Calculated properties

## Al$_4$Cu$_3$Ti$_7$ [P4mm, No. 99]
DFT (LDA) results
density of states N(E) averaged over approximately E$_F$ ± 0.4 eV: 0.917 states/eV per atom